DFT results

[r2SCAN meta-GGA] Ti substituting for Al at the coincidence interface of Al3Sc(111) with Ti(0001), most stable site, 1 solute atom per 0.87 nm² of interface area, commensurate at 1:4 surface cells, rotation 0°, ε(Ti) = -1.6% and -1.6% (remark: an idealized interface, with no sites tried inside the Ti): r_min(Ti–Al) measured from the solute = 2.84 Å, r_min(Ti–Sc) measured from the solute = 2.85 Å, Hirshfeld spin moment of the Ti solute = 1.25 Bohr magnetons, Voronoi volume of the Ti solute = 17.0 Å3